When O on the Sb site in AlSb (q = +1, O displaced from the lattice site after relaxation) is calculated with PBEsol (partly with r²SCAN force constants) + T-matrix (remark: not checked against measurements; the defect's scattering is probably a little low; a charged defect's resonance can depend on the cell's size), the lowest phonon scattering resonance frequency (sharp or broad) from phase-shift analysis is 2.8 THz.
When the band of the O-H stretch of hydrogen-bonded OH bonded to Hf and Si (one mode per cell) at the reacting site before the step O-HfCl3* + H2Se → O-HfCl2(SeH)* + HCl (earlier: HfCl4 binds at O-H and loses Cl as HCl) on hydroxylated α-cristobalite SiO2(101) (single silanols, 4.9 OH/nm²) (A_cell = 1.6 nm²) is calculated with rev-vdW-DF2 (remark: such values missed their lab check in r2SCAN+rVV10), the harmonic frequency is 3392 cm⁻¹.
When SiH3SiH2 on Cl-precovered Ru(0001) (5.9 Cl/nm²) (lateral cell area: 1.02 nm²) is calculated with rev-vdW-DF2 (remark: an adsorbate has partly split), the q_Bader(ads) is 0.82 e, the adsorption-induced work function change is 0.16 eV and the highest harmonic vibrational frequency of the adsorbate is 2177 cm⁻¹.
When a short-circuited Ti(0001)/wurtzite Al0.86Sc0.14N(0001)/Ti(0001) capacitor (single-domain film of 8 cation layers, zigzag-chain ordering of the minority cation, hcp Ti coherently strained to the film) is calculated with r²SCAN+rVV10 (remark: the same calculation in HSE06 missed its lab check; an interface reacted), the Φn (P pointing away from the interface) is 0.80 eV, the electron SBH at the interface on the head side of the polarization vector is 1.93 eV, the depth of the valence-band maximum below the electrode Fermi level (P away from the interface) is 3.11 eV and the hole Schottky barrier height with polarization pointing toward the interface is 1.98 eV.
When Co/Si-terminated CoSi2(110) with adsorbed CH3N(CH2)CH2CH2N is calculated with optB88-vdW//rev-vdW-DF2 (remark: the same calculation in rev-vdW-DF2 missed its lab check), the formation energy taking CH4(g), NH3(g) and H2(g) as reference states is 2.59 eV.
We ran r²SCAN on HSE06 geometries on an O vacancy neighboring La on the Hf site in zircon-type HfSiO4 (charge +2, spin 1/2, about C1 symmetry, nucleus: Si with 4 O at 1.61 to 1.65 Å, 2.88 Å from the atom with the most spin) (remark: the defect's images may have set the spin's place) and found that its N↑ − N↓ in the atom's Voronoi cell is -0.004 electrons.
We ran PBE0-D3(BJ)/SMD//B3LYP-D4 on the Si–O scission in SiF3–OAl(OH)3⁻ by OH⁻ in aqueous solution (cluster model for Al-bearing silicate) (associative attack at 1 molar etchant, with 3 more water molecules included explicitly) (remark: this method missed its lab check; continuum solvation is poor at so high a charge; the metal has fewer neighbors than in many solids, so may react far more easily than its film; the metal may hold too few waters; forms with a further bridge, which can be much lower, were left out) and found that its ΔG‡(25 °C, largest rise from reactants or any earlier minimum) is 74.8 kJ/mol and its base-10 logarithm of the per-bond Eyring rate in s⁻¹ at 25 °C and an etchant concentration of 1 mol L⁻¹ is -0.3.
We ran optB86b-vdW on a parallel bilayer of GaSe-type InS on ZrSe2 in AbC AbbA stacking (stacking written from the bottom layer up, anion sites capitalized, lattice mismatch fully accommodated by strain) (remark: not checked against measurements) and found that its valence band edge referenced to the upper vacuum level is -5.861 eV and its CBM vs. vacuum (top surface) is -5.305 eV.
When interstitial Li at the single Shockley stacking fault (3,1) on (0001) in SiC [P63mc] (4H polytype, Zhdanov numbers counted towards the Si face, charge +1) is calculated with PBEsol on r²SCAN geometries (remark: not checked against measurements), the segregation energy at the lowest site near the fault centre, negative if bound, from the lower-energy side of the polar fault is 0.009 eV.
We ran HSE06 on r²SCAN geometries on an O atom (bonded to 4 In; 2.65 Å from the defect) at an O vacancy with one H 3.6 Å away (charge -1; as H on metal; the missing O was bonded to 2 In and 1 Zn; the metals nearest to the vacant site are Zn at 1.4 Å, Ga at 1.5 Å, In at 2.4 Å, Zn at 2.9 Å and Zn at 3.5 Å) in InGaZnO4 quenched into the amorphous state at 3 K ps⁻¹ (remark: such values missed their lab check; a learned potential made the glass; metals trap two of the electrons, and in HSE06 such forms are almost never as stable as charge +1) and found that its electric quadrupole coupling constant C_Q of the O-17 nucleus is -2.41 MHz.
When an In atom (neighbours O at 2.01, 2.03 and 2.14 Å; nearest metal Zn at 2.88 Å; 2.89 Å from the defect) with the most spin in its sphere at an O vacancy holding one H (charge 0; as H on metal; the missing O was bonded to 1 In and 2 Zn; nearest metals Zn at 1.6 Å, In at 2.1 Å, Zn at 2.3 Å, In at 2.9 Å and Zn at 3.4 Å) in amorphous In-Zn-O with In:Zn = 1:1 is calculated with LAK on r²SCAN geometries (remark: not checked against measurements; a learned potential made the glass; the isotropic part lacks core polarization; this form is never the stable one in HSE06), the Fermi contact term for ¹¹⁵In is 2841 MHz, the smallest-magnitude principal value of the ¹¹⁵In hyperfine tensor is 2740 MHz, the ¹¹⁵In HFCC (intermediate-magnitude principal component) is 2742 MHz and the ¹¹⁵In hyperfine coupling tensor principal component (largest in magnitude) is 3042 MHz.
When an interstitial Co atom in normal-density a-SiO2 generated by bond switching (total charge 0, sample mean over the set of cells) is calculated with DD-PBE0 on r²SCAN geometries (remark: not checked against measurements; the glass is a bond-switching model; an electronic state is unsure), the ΔE‡ for 10 Å migration from the lowest-energy site is 0.83 eV.
When the reaction AlI3* → AlI2* + I* on Al-terminated γ-TiAl(110) precovered with 4.4 N(CH3)2 per nm² (lateral cell area: 1.37 nm²) is calculated with harmonic transition-state theory on optB88-vdW//rev-vdW-DF2 (remark: the same calculation in rev-vdW-DF2 missed its lab check on clean surfaces' barriers; the saddle has no imaginary mode on a rigid slab; the layer rearranges into a higher form than its reference, and a lower one may exist; any barrier to entering the layer is left out; may be too fast, as any rise to the separated fragments isn't counted), the log10 of the reactive sticking coefficient at 300 °C, neglecting site blocking by the layer is -7.5.
When Sn on Hf's site next to interstitial H in monoclinic HfO2 [P21/c] (net spin 0 μB at charge +1 and 1 μB at charge 0) is calculated with DD-r²SCAN (remark: one charge is never the lowest (negative U); such values missed their lab check), the E(q = +1, Req of q = 0) − E(q = +1, Req of q = +1) is 1.46 eV, the dimensionless Huang–Rhys coupling constant S for the defect relaxing in charge state +1 from its charge 0 geometry is 27, the effective mode energy in charge state +1, one-dimensional +1/0 configuration coordinate is 49 meV, the E(q = 0, Req of q = +1) − E(q = 0, Req of q = 0) is 1.20 eV, the dimensionless Huang–Rhys coupling constant S for the defect relaxing in charge state 0 from its charge +1 geometry is 26 and the effective mode energy in charge state 0, one-dimensional +1/0 configuration coordinate is 41 meV.
We ran transition-state theory on rev-vdW-DF2//r²SCAN+rVV10 on the reaction F* + SiF3* → SiF4 (ligand's removal by a reducing agent's fragment; following SiF4 → SiF3* + F*; the grafted Si is bonded to one Co of the surface) on bare Co(0001) (0.84 nm² cell) (remark: not checked against measurements) and found that its log10 of the rate constant in s⁻¹ at 100 °C is 4.7, its log10 of the rate constant in s⁻¹ at 200 °C is 6.4, its log10 of the rate constant in s⁻¹ at 300 °C is 7.4 and its log10 of the rate constant in s⁻¹ at 400 °C is 8.2.
When an ordered monolayer of the phosphonic acid C12H27O3P (R-PO(OH)2 → RPO3* + H2, R = dodecyl) on unmodified platinum (111) is calculated with r²SCAN+rVV10 on rev-vdW-DF2 geometries (remark: not checked against measurements; a small difference, which magnifies errors), the energy change per molecule added on taking the packing density from 3.75 to 4.28 per nm² (negative if energy is released) is -1.6 eV and the energy change per molecule added on taking the packing density from 4.28 to 5.00 per nm² (negative if energy is released) is -0.6 eV.